Formula & Space group & System & Method & Remark & Result \\
\hline
NiRh3Al4 & Im-3m & - & LDA (VWN) & - & DOS within ~0.4 eV of E_F 0.440 states/eV per atom \\
Nb3W & No. 225 & - & DFT (PBE) & - & DOS within ~0.4 eV of E_F 1.052 states/eV per atom; VRH shear modulus G 48.47 GPa; Hill-averaged Young's modulus 134.6 GPa; max. Γ phonon freq. (computed cell) 227.7 cm-1; mixing energy relative to Nb and W in the Im-3m structure -27.02 meV/atom; Hill-averaged Poisson ratio 0.388 \\
TaMo & No. 129 & 4/4 SL & WC & - & DOS within ~0.4 eV of E_F 0.696 states/eV per atom \\
gray antimony (Sb) & - & - & DFT (LDA) & doubtful & DOS within ~0.4 eV of E_F 0.181 states/eV per atom \\